| formula | space group | case | functional | work function [eV] |
|---|---|---|---|---|
| Au5Zn4Al(110) surface | #123 | 8.9 Å thick film | r2SCAN meta-GGA | 4.76 |
| Nb2CN(100) surface | #44 | 8.9 Å thick film | r2SCAN meta-GGA | 4.04 |
| AuSn4Sb2(100) surface | #12 | 11.9 Å thick film | r2SCAN meta-GGA | 4.11 |
| iridium oxide (IrO2) | #136 | (101) slab, 12.9 Å thick film | DFT-LDA | 5.62 |